Calculations on a van der Waals stack of 5 WSe2 sheets in the order AbA, BcB, AbA, CaC, AbA (stacking written from the bottom layer up, anion sites capitalized) with rev-vdW-DF2 with spin-orbit coupling (remark: not checked against measurements) yield a VBM at Γ relative to the vacuum level above of -5.021 eV, a layer-resolved VBM weight (layer 1, numbered bottom to top) of 11 %, a layer-resolved VBM weight (layer 2, numbered bottom to top) of 43 %, a layer-resolved VBM weight (layer 3, numbered bottom to top) of 34 %, a layer-resolved VBM weight (layer 4, numbered bottom to top) of 11 % and a layer-resolved VBM weight (layer 5, numbered bottom to top) of 2 %.